Simulation summary

| Compound | Space group | Case | Functional | Remark | Result | experiment |
|---|---|---|---|---|---|---|
| NbMnAl | No. 194 | - | DFT (PBEsol) | - | net moment 0.7 μB per atom | - |
| Ni2AlIn | Pmma | +3.6% shear strain between [010] and [100] | BEEF-vdW | - | density of states within about 0.4 eV of the Fermi level 0.472 states/eV per atom | - |
| Cu₃TaS₃Te | No. 160 | +1% uniaxial strain along [1-100] | SCAN+rVV10 | doubtful | mean electron mass 1.12 electron masses | - |
| Pb₃SeTe₂ | No. 71 | - | GW (G0W0 from r2SCAN) | - | calculated band gap 1.0 eV | - |
| NiHgC₆N₆ | No. 225 | - | DFT (PBEsol) | without LO-TO splitting | top optical phonon 2276 cm⁻¹ | - |
| PbHg₅S₂Te₄ | No. 156 | - | DFT (PBEsol) | - | density 7.507 g/cm³; mean distance to the nearest neighbour 2.727 Å; lattice constant a 4.450 Å; lattice constant c 23.02 Å; mean distance from the Pb site to its 4 nearest neighbours 3.107 Å | - |
| Si3NbHf2N6 | P3m1 | - | MACE-MPA-0 (machine-learned potential) | without LO-TO splitting | top optical phonon 662 cm⁻¹ | - |
| scandium monoarsenide | No. 194 | on the lattice of ScSb | revTPSS | - | density of states within about 0.2 eV of the Fermi level 0.167 states/eV per atom; mean Fermi velocity 3.953 10⁵ m/s | - |
| La₂Ni₂SnSiN₂ | No. 99 | - | DFT (r2SCAN) | - | bulk modulus 127 GPa | - |
| Cu₆GaSb | No. 25 | +4.5% shear strain between [001] and [100] | DFT (r2SCAN) | - | mean distance to the nearest neighbour 2.561 Å; shortest distance from Sb to its first shell of neighbours 2.657 Å; longest distance from Sb to its first shell of neighbours 2.776 Å | - |
| MnCoGe | No. 194 | - | SOGGA | - | net moment 1.0 μB per atom | saturation moment per atom 0.92 μB (Ni2In type, approximate) |
| C₁₆H₈Br₂As₂O₂ | No. 14 | - | rVV10 | doubtful: the cells may differ in a second way, such as a distortion that only some of them made, so their differences needn't come from the stated change | hole mass (harmonic mean over directions) 0.755 m_e; shear modulus (Hill average) 6.71 GPa; Young's modulus (Hill average) 17.66 GPa | - |
| Zr6GeSb2 | P-62m | P-62m order with 50% unlike pairs | DFT (PBEsol) | - | density of states within about 0.4 eV of the Fermi level 0.614 states/eV per atom | - |
| ScIn₂GaN₄ | No. 65 | - | SevenNet-l3i5 (machine-learned potential) | - | energy of formation -0.3 eV per atom | - |
| HfSnS₄ | No. 164 | - | GW (G0W0 from PBEsol) | - | calculated smallest direct gap 2.423 eV | - |
| FePd6Au | P4/mmm | - | EAM (force field) | - | elastic constant C44 71.10 GPa; Poisson's ratio (Hill average) 0.381; longitudinal speed of sound in a polycrystal 4.481 km/s; transverse speed of sound in a polycrystal 1.962 km/s; elastic Debye temperature 269.6 K | - |